DFT-PBEsol run on Pd2Ag2Al in I4/mmm, +1.5% shear strain between [100] and [001] finished: electronic density of states near the Fermi level (within about 0.2 eV) = 0.272 states/eV per atom, strain energy E_s = 0.715 meV per atom, shear stress component = 1.046 GPa
DFT-PBEsol run on LaPt2Ge2 in I4/mmm finished: c-axis resistivity scaling figure of merit (ρ_0λ) = 10.43 10⁻¹⁶ Ω m²
DFT-r2SCAN run on Cs2K2Cd2Te3Se in C2 (remark: doubtful) finished: average high-frequency dielectric constant = 5.396, directionally averaged long-wavelength refractive index = 2.323
DFT-r2SCAN run on A15 Mo3Sn in Pm-3n finished: Voigt-Reuss-Hill Poisson ratio ν_VRH = 0.292, polycrystalline P-wave velocity = 6.110 km s⁻¹, v_t (polycrystal) = 3.314 km s⁻¹, θ_D from the mean sound velocity = 431.9 K